Q: What does PBEsol on r2SCAN geometries give for a recoiling N atom in silicon nitride (Si₃N₄) (β-Si₃N₄ lattice, site on a triad axis, 3-fold coordinated by Si, cell size 182 atoms, temperature 0 K, knock-on misaligned from [0001] by ca. 3° and aimed 87° off a bonded neighbour, N atom at a lateral offset of 0.1 Å and a forward distance of 2.9 Å, one event with 17.2 eV imparted to the struck atom) (remark: not checked against measurements)?
A: The potential energy over the perfect crystal's (at the trajectory's highest frame) is 13.72 eV.

Task: estimate the RPBE on r2SCAN geometries result for a recoiling Si atom in silicon (Si) (space group #227) (E_PKA = 20.6 eV, one run, T = 0 K, 144 atoms, CN = 4 (Si), initial velocity along [1 0.28 0.54], 26° off the PKA→bonded neighbor vector, impact parameter b = 1.0 Å to Si 2.1 Å ahead) (remark: not checked against measurements).
Answer: potential energy over the perfect crystal's (at the trajectory's highest frame) 16.00 eV

Q: What does PBEsol on r2SCAN geometries give for a recoiling O atom in silica (SiO₂) (α-quartz form, 0 K, 180-atom system, one knock-on event transferring 15.7 eV in the [0.1 0.09 -0.19 1] direction to an atom with 2 bonded Si neighbours, aimed 54° away from one, initial line of flight missing the Si site 1.0 Å ahead by 1.3 Å) (remark: not checked against measurements)?
A: The potential energy over the perfect crystal's (at the trajectory's highest frame) is 11.94 eV.

Task: estimate the r2SCAN molecular dynamics result for a recoiling Si atom in silicon carbide (SiC) (space group #186) (polytype 4H, site: one of the inequivalent positions, coordination: 4 C, cell: 192 atoms at 0 K, recoil direction: [0.83 -1 0.17 -0.06], angle to bonded-neighbor direction: 51°, impact parameter: 0.6 Å to C lying 3.6 Å ahead, recoil energy: 51.4 eV, one run).
Answer: potential energy over the perfect crystal's (at 415.77 fs) 19.11 eV

Task: estimate the HSE06 on r2SCAN geometries result for a recoiling Hf atom in hafnium oxide (HfO₂) (monoclinic baddeleyite structure, axes a < b < c, β = 99°, bonded to 7 O, 192-atom cell at 0 K, kicked about 3° off [100], 33° from pointing at a bonded neighbour, on a line that passes 1.1 Å from the O atom 1.7 Å ahead, one trajectory after a recoil of 14.3 eV) (remark: not checked against measurements; may be off, as a trajectory didn't conserve energy well).
Answer: potential energy over the perfect crystal's (at the trajectory's highest frame) 11.14 eV

Task: estimate the r²SCAN result for a recoiling Ge atom in germanium (Ge) (space group #227) (one simulation of a primary knock-on atom with 4 bonds to germanium, 0 K cell of 144 atoms, launched with 32.6 eV roughly 3° off [110] and 37° from head-on toward a bonded neighbor, launch line passing 0.2 Å from the germanium atom 4.0 Å ahead) (remark: not checked against measurements).
Answer: potential energy over the perfect crystal's (at the trajectory's highest frame) 23.48 eV

Task: estimate the r²SCAN result for a recoiling Ge atom in SiGe (space group #216) (E_PKA = 17.2 eV, one run, T = 0 K, 144 atoms, CN = 4 (Si), initial velocity along [0.32 -0.48 1], 26° off the PKA→bonded neighbor vector, impact parameter b = 1.1 Å to Si 2.2 Å ahead) (remark: not checked against measurements).
Answer: potential energy over the perfect crystal's (at the trajectory's highest frame) 14.96 eV

Q: What does r²SCAN give for a recoiling Al atom in aluminum nitride (AlN) (space group #186) (wurtzite structure, bonded to 4 N, 192-atom cell at 0 K, kicked along [-0.7 1 -0.3 0.12], 50° from pointing at a bonded neighbour, on a line that passes 0.8 Å from the Al atom 3.0 Å ahead, one trajectory after a recoil of 39.1 eV) (remark: not checked against measurements)?
A: The potential energy over the perfect crystal's (at the trajectory's highest frame) is 29.25 eV.

Task: estimate the RPBE on r2SCAN geometries result for a recoiling C atom in carbon (C) (space group #227) (E_PKA = 46.9 eV, one run, T = 0 K, 184 atoms, CN = 4 (C), initial velocity along [0.69 1 -0.38], 54° off the PKA→bonded neighbor vector, impact parameter b = 0.8 Å to C 4.3 Å ahead) (remark: not checked against measurements).
Answer: potential energy over the perfect crystal's (at the trajectory's highest frame) 36.69 eV

Task: estimate the PBEsol on r2SCAN geometries result for a recoiling O atom in Al2O3 (corundum structure, bonded to 4 Al, 190-atom cell at 0 K, kicked along [1 -0.64 -0.36 -0.5], 54° from pointing at a bonded neighbour, on a line that passes 0.7 Å from the O atom 2.6 Å ahead, one trajectory after a recoil of 32.6 eV) (remark: not checked against measurements).
Answer: potential energy over the perfect crystal's (at the trajectory's highest frame) 24.41 eV

Task: estimate the HSE06 on r2SCAN geometries result for a recoiling Mg atom in magnesium oxide (MgO) (space group #225) (E_PKA = 61.6 eV, one run, T = 0 K, 184 atoms, CN = 6 (O), initial velocity along [0.39 -0.47 -1], 32° off the PKA→bonded neighbor vector, impact parameter b = 1.1 Å to O 1.8 Å ahead) (remark: not checked against measurements).
Answer: potential energy over the perfect crystal's (at the trajectory's highest frame) 44.09 eV

Q: What does PBEsol on r2SCAN geometries give for a recoiling As atom in gallium arsenide (GaAs) (space group #216) (E_PKA = 14.3 eV, one run, T = 0 K, 144 atoms, CN = 4 (Ga), initial velocity along [1 0.08 0.09], 55° off the PKA→bonded neighbor vector, impact parameter b = 1.5 Å to Ga 4.5 Å ahead) (remark: not checked against measurements)?
A: The potential energy over the perfect crystal's (at the trajectory's highest frame) is 10.93 eV.